Simulation summary

Ti3MoPt (Cmcm), (001) surface, 6.6 Å film
functional: r2SCAN meta-GGA
mean distance to the closest neighbouring atom: 2.621 Å
slab thickness d between the centres of the outermost atoms: 4.415 Å
smallest interatomic separation: 2.592 Å

2H-CdI2 (P-3m1), sheet, 2 layers
functional: r²SCAN+rVV10
mean distance to the closest neighbouring atom: 3.001 Å
vertical distance between the top and bottom atoms: 10.40 Å
average spacing between neighboring layers: 6.948 Å

(10-10)-oriented Hf$_2$Mn$_3$Ge surface (P6$_3$/mmc, No. 194), thickness t = 12.8 Å
functional: DFT (PBEsol)
mean distance to the closest neighbouring atom: 2.483 Å
slab thickness d between the centres of the outermost atoms: 11.62 Å
smallest interatomic separation: 2.038 Å

La$_3$CoAl$_3$Si$_2$, (10-10)-cut slab, ~12 Å thick, indexed on the ordered crystal's axes, outermost La replaced by Lu
functional: DFT (PBEsol)
mean distance to the closest neighbouring atom: 2.661 Å
vertical distance between the top and bottom atoms: 10.36 Å
substituent–host nearest-neighbor distance in the film: 2.691 Å

(11-20)-oriented SnGe$_3$Se$_3$Te surface (R3m, No. 160), thickness t = 10.1 Å
functional: HSE06 hybrid DFT
mean distance to the closest neighbouring atom: 2.566 Å
slab thickness d between the centres of the outermost atoms: 8.557 Å
smallest interatomic separation: 2.400 Å

HfPt$_2$Cu, (100)-cut slab, ~8 Å slab cut parallel to {110} of the tetragonal parent structure, with Ag occupying the outermost Cu sites
functional: DFT (PBEsol)
mean distance to the closest neighbouring atom: 2.728 Å
vertical distance between the top and bottom atoms: 6.671 Å
substituent–host nearest-neighbor distance in the film: 2.876 Å

Cs₂ThI₆ (Fm3̄m), (111) slab, 6.9 Å film
functional: HSE06 hybrid DFT
mean distance to the closest neighbouring atom: 3.271 Å
slab thickness d between the centres of the outermost atoms: 3.541 Å
smallest interatomic separation: 3.067 Å

In$_3$FeIr$_4$O$_{14}$ (R-3m, No. 166)
functional: DFT (PBEsol)
mean distance to the closest neighbouring atom: 1.989 Å
unit cell dimension a: 7.034 Å
lattice parameter c: 17.13 Å
mean bond length at the In site for 8-fold coordination: 2.343 Å

Pd2NiAu (R-3m), (10-10) surface, 7.9 Å film
functional: r2SCAN meta-GGA
mean distance to the closest neighbouring atom: 2.573 Å
slab thickness d between the centres of the outermost atoms: 7.667 Å
smallest interatomic separation: 2.332 Å

(010)-oriented Zr$_2$TiGeO$_8$ surface (Cmmm, No. 65), thickness t = 10.0 Å
functional: HSE06 hybrid DFT
mean distance to the closest neighbouring atom: 1.925 Å
slab thickness d between the centres of the outermost atoms: 9.061 Å
smallest interatomic separation: 1.805 Å

(100)-oriented PuAl$_4$ surface (Imma, No. 74), thickness t = 8.8 Å
functional: DFT (PBEsol)
remark: not the ground state
mean distance to the closest neighbouring atom: 2.760 Å
slab thickness d between the centres of the outermost atoms: 6.807 Å
smallest interatomic separation: 2.608 Å

(11-20)-oriented La$_2$IrAg surface (R-3m, No. 166), thickness t = 12.6 Å
functional: r2SCAN meta-GGA
mean distance to the closest neighbouring atom: 2.897 Å
slab thickness d between the centres of the outermost atoms: 11.02 Å
smallest interatomic separation: 2.754 Å